Simulation summary

dissociation of adsorbed (CH₃)₃CNH₂ into adsorbed (CH₃)₃CNH and H on Mo(321) / rev-vdW-DF2 (remark: not checked against measurements) / ΔrE for separately adsorbed species: -1.19 eV